First-principles data

Calculations on H_i-V_Si in 4H-carborundum with HSE06 (remark: v_Si–H_i can rearrange into a lower defect; v_Si can rearrange into a lower defect) yield a binding energy Eb (energy released on pairing) for p-type limit, EF = Ev of 2.66 eV, a binding energy Eb (energy released on pairing) for EF = Ev + Eg/2 of 4.08 eV and a binding energy Eb (energy released on pairing) for neutral defects of 5.00 eV. With r2SCAN with HSE06 band edges, we obtain for V_Al in La3MgAlS7 (space group #173) (remark: further charges may be stable) a transition level ε(3+/2+) measured from the VBM of 0.92 eV, a transition level ε(3+/2+) measured down from the CBM of 2.45 eV, a transition level ε(2+/+) measured from the VBM of 0.95 eV, a transition level ε(2+/+) measured down from the CBM of 2.42 eV, a transition level ε(+/−) measured from the VBM of 1.28 eV and a transition level ε(+/−) measured down from the CBM of 2.09 eV.